LAK on r²SCAN geometries predicts that a Zn atom (bonded to 4 O at 1.92 to 2.01 Å) in InGaZnO$_4$ in a low-density amorphous state at 5.24 g/cm³ (defect-free, quenched sample 1) (remark: such values missed their lab check; a learned potential made the glass; the sign means little, as η is near 1) has a ⁶⁷Zn quadrupolar coupling constant C_Q of 20.8 MHz.